First-principles data

[transition-state theory on r²SCAN+rVV10] non-crystalline SiOCN with 11 atom % H (represented by Si40O40N18C10H14), reaction Si-C + H2S → Si-SH + H-C of one molecule with one Si-C bond, at one 2.03 Å bond picked for a low transition state, with the attacked Si bonded to 1 O, 1 N and 2 C, and the leaving C to 4 Si at angles of 99°, 115° and 116° to the bond (remark: not checked against measurements; the glass is a bond-switching model; the highest of 2 saddles; no tunnelling or back reaction): log10 of the prefactor in s⁻¹ (including the zero-point term, 25 °C) = 12.9, log10 of the rate constant in s⁻¹ (once the molecule is beside the bond, 400 °C) = -2.4, log10 of the rate per bond in s⁻¹ (in equilibrium with the gas at 1 bar, 400 °C) = -5.3, log10 of the prefactor in s⁻¹ (including the zero-point term, 400 °C) = 12.2, log10 of the rate constant in s⁻¹ (once the molecule is beside the bond, 900 °C) = 3.6, log10 of the rate per bond in s⁻¹ (in equilibrium with the gas at 1 bar, 900 °C) = -0.6
[transition-state theory on r²SCAN+rVV10] GeS2 with an amorphous structure, reaction Ge-S + NH3 → Ge-NH2 + H-S of one molecule with one Ge-S bond, at one 2.14 Å bond picked for a low transition state, with the attacked Ge bonded to 3 S, and the leaving S to 2 Ge at an angle of 100° to the bond (remark: not checked against measurements; a learned potential made the glass; the attacked bond doesn't fully break; no tunnelling or back reaction): log10 of the prefactor in s⁻¹ (including the zero-point term, 900 °C) = 13.5
[transition-state theory on r²SCAN+rVV10] Si4O5N2 with an amorphous structure, reaction Si-N + HBr → Si-Br + H-N of one molecule with one Si-N bond, at one 1.73 Å bond picked as typical, with the attacked Si bonded to 2 O and 2 N, and the leaving N to 3 Si at angles of 107° and 129° to the bond (remark: not checked against measurements; a learned potential made the glass; the highest of 2 saddles; the attacked bond doesn't fully break; no tunnelling or back reaction): log10 of the prefactor in s⁻¹ (including the zero-point term, 25 °C) = 12.4, log10 of the rate constant in s⁻¹ (once the molecule is beside the bond, 400 °C) = -2.9, log10 of the rate per bond in s⁻¹ (in equilibrium with the gas at 1 bar, 400 °C) = -7.0, log10 of the prefactor in s⁻¹ (including the zero-point term, 400 °C) = 12.2, log10 of the rate constant in s⁻¹ (once the molecule is beside the bond, 900 °C) = 3.4, log10 of the rate per bond in s⁻¹ (in equilibrium with the gas at 1 bar, 900 °C) = -1.7
[transition-state theory on r²SCAN+rVV10] phosphosilicate glass (PSG) with P:Si = 1:8 (Si32P4O74 model), reaction Si-O + CH3OH → Si-OCH3 + H-O of one molecule with one Si-O bond, at one 1.61 Å bond picked as typical, with the attacked Si bonded to 4 O, and the leaving O to 2 Si at an angle of 132° to the bond (remark: not checked against measurements; the glass is a bond-switching model; no tunnelling or back reaction): log10 of the prefactor in s⁻¹ (including the zero-point term, 25 °C) = 12.5, log10 of the rate constant in s⁻¹ (once the molecule is beside the bond, 400 °C) = -5.6, log10 of the rate per bond in s⁻¹ (in equilibrium with the gas at 1 bar, 400 °C) = -9.3, log10 of the prefactor in s⁻¹ (including the zero-point term, 400 °C) = 11.8, log10 of the rate constant in s⁻¹ (once the molecule is beside the bond, 900 °C) = 1.5, log10 of the rate per bond in s⁻¹ (in equilibrium with the gas at 1 bar, 900 °C) = -3.7
[transition-state theory on r²SCAN+rVV10] amorphous SiOₓ with x = 1.5 (modelled as Si44O66), reaction Si-Si + H2 → Si-H + H-Si of one molecule with one Si-Si bond, at one 2.36 Å bond picked for a low transition state and for a low product, with the attacked Si bonded to 2 O and 2 Si, and the leaving Si to 2 O and 2 Si at angles of 100°, 101° and 108° to the bond (remark: not checked against measurements; the glass is a bond-switching model; other bonds change too; the highest of 2 saddles; no tunnelling or back reaction): log10 of the prefactor in s⁻¹ (including the zero-point term, 25 °C) = 13.6, log10 of the rate constant in s⁻¹ (once the molecule is beside the bond, 400 °C) = 2.1, log10 of the rate per bond in s⁻¹ (in equilibrium with the gas at 1 bar, 400 °C) = -6.9, log10 of the prefactor in s⁻¹ (including the zero-point term, 400 °C) = 12.8, log10 of the rate constant in s⁻¹ (once the molecule is beside the bond, 900 °C) = 6.3, log10 of the rate per bond in s⁻¹ (in equilibrium with the gas at 1 bar, 900 °C) = -1.2
[transition-state theory on r²SCAN+rVV10] BPSG dielectric containing three boron and two phosphorus atoms per 14 silicon atoms (represented by Si28B6P4O75), reaction B-O + HBr → B-Br + H-O of one molecule with one B-O bond, at one 1.38 Å bond picked for a low transition state, with the attacked B bonded to 3 O, and the leaving O to 1 B and 1 Si at an angle of 127° to the bond (remark: not checked against measurements; the glass is a bond-switching model; no tunnelling or back reaction): log10 of the prefactor in s⁻¹ (including the zero-point term, 25 °C) = 12.4, log10 of the rate constant in s⁻¹ (once the molecule is beside the bond, 400 °C) = 3.4, log10 of the rate per bond in s⁻¹ (in equilibrium with the gas at 1 bar, 400 °C) = -0.3, log10 of the prefactor in s⁻¹ (including the zero-point term, 400 °C) = 12.5, log10 of the rate constant in s⁻¹ (once the molecule is beside the bond, 900 °C) = 7.3, log10 of the rate per bond in s⁻¹ (in equilibrium with the gas at 1 bar, 900 °C) = 2.2
[transition-state theory on r²SCAN+rVV10] organosilicate glass (SiCOH) with CH2 as a quarter of its bridges (modelled as Si32C16O48H32), reaction Si-C + CH3OH → Si-OCH3 + H-C of one molecule with one Si-C bond, at one 1.86 Å bond picked as typical, with the attacked Si bonded to 2 O and 2 C, and the leaving C to 2 H and 2 Si at angles of 108°, 110° and 118° to the bond (remark: not checked against measurements; the glass is a bond-switching model; no tunnelling or back reaction): log10 of the prefactor in s⁻¹ (including the zero-point term, 900 °C) = 11.7
[transition-state theory on r²SCAN+rVV10] Al2SiO5 with an amorphous structure, reaction Al-O + H2 → Al-H + H-O of one molecule with one Al-O bond, at one 1.92 Å bond picked for a low transition state, with the attacked Al bonded to 5 O, and the leaving O to 3 Al at angles of 124° and 127° to the bond (remark: not checked against measurements; a learned potential made the glass; no tunnelling or back reaction): log10 of the prefactor in s⁻¹ (including the zero-point term, 25 °C) = 11.6, log10 of the prefactor in s⁻¹ (including the zero-point term, 400 °C) = 11.5, log10 of the prefactor in s⁻¹ (including the zero-point term, 900 °C) = 11.4